DFT results

| crystal | system | method | remark | ε(+1/-1) − E_VBM, Si [eV] |
|---|---|---|---|---|
| interstitial H near the interface of HfO2/SiO2 on Si(001) | within the amorphous SiO2 layer, 1.3 Å from its boundary with the upper (001) face of Si (interface 1), q = +1: bound to 1 Si, q = -1: bound to 1 Si | DFT (r2SCAN) | one site in one model; its rebonding leaves an atom further out short of a bond; not converged with the cell's size; the same calculation in HSE06 missed its lab check | 0.07 |